Q: What does MACE-MPA-0 (machine-learned potential) give for the (100) surface plane of Hf5 In2 in C2/m, monoclinic (12.6 Å thick layer)?
A: The surface energy is 1.69 J/m2.

Task: estimate the PBEsol result for a neutral Au vacancy in Au1 Pt3 Si4 Sr2 in P-4m2, tetragonal (40-site supercell, all Δμ = 0 relative to the elemental phases).
Answer: formation energy 1.23 eV

Q: What does r2SCAN give for a neutral Hf vacancy (site 1 of 4) in C3 Hf4 N3 Zr2 in Pmm2, orthorhombic (supercell size: 24 atoms)?
A: The density of states within about 0.4 eV of the Fermi level is 0.151 states/eV per atom.

Q: What does HSE06 give for the (100) surface plane of Cd1 Se2 Zn1 in Pmn21, orthorhombic (8.2 Å thick layer)?
A: The surface energy is 0.26 J/m2.

Q: What does PBEsol give for Se-site P (site 1 of 2) in Ir4 La1 Se8 in R-3m, rhombohedral (1 in every 16 substituted)?
A: The substitution energy is 0.16 eV.

Q: What does AM05 give for Mn-site Cr in B2 Co1 Mn1 in Pmc21, orthorhombic (12.5% Cr doping)?
A: The density of states within about 0.4 eV of the Fermi level is 0.824 states/eV per atom, the spin polarisation near the Fermi level is -16.25 %, the net spin moment of the cell is 12.34 μB and the largest spin moment on one atom is 1.464 μB.

Task: estimate the vdW-DF2 result for Hf1 P2 Sc1 in R-3m, rhombohedral.
Answer: theoretical band gap 0.00 eV

Task: estimate the PBEsol result for a (100) film of Fe1 Mo1 Ni1 Pt1 (thickness ~7 Å, Cr replacing the outermost Fe atoms).
Answer: mean distance to the nearest neighbour 2.519 Å, height between the outermost atoms 5.721 Å and distance from a replaced site to the nearest atom of the rest of the film 2.599 Å

Q: What does r2SCAN+rVV10 give for Na2Li2IrO4 in C2/m?
A: The largest spin moment on one atom is 0.538 μB.

Q: What does r2SCAN0 give for Li-site Hg (next to 6 Cl) in Br1 Cl3 Li4 in Pm-3m, cubic (1 in every 16 substituted)?
A: The theoretical widest gap near the Fermi level is 3.056 eV, the theoretical gap between filled and empty levels is 2.026 eV, the net spin moment of the cell is 1 μB and the largest spin moment on one atom is 0.473 μB.

Task: estimate the r2SCAN result for Fe6Sn in C2/m.
Answer: net magnetic moment 2.23 μB/atom

Task: estimate the PBEsol result for W substituting for Nb (13-fold site) in a sheet of Nb2Se (1 in 16).
Answer: work function 3.99 eV

Task: estimate the r2SCAN result for the (11-20) surface plane of Ni1 Ru3 in P-6m2, hexagonal (4.0 Å thick layer).
Answer: work function 4.40 eV

Task: estimate the PET-OMat-S (machine-learned potential) result for Al substituting for Pb in Sc3BPb in R-3m (1 in 7).
Answer: substitution energy 0.91 eV

Task: estimate the r2SCAN result for As2 Cs2 Hg1 K2 in R-3m, rhombohedral.
Answer: lattice constant a 5.902 Å and lattice constant c 30.14 Å

Task: estimate the HSE06 result for Ga2 In1 Rh1 Sc4 in R-3m, rhombohedral.
Answer: density of states within about 0.2 eV of the Fermi level 0.351 states/eV per atom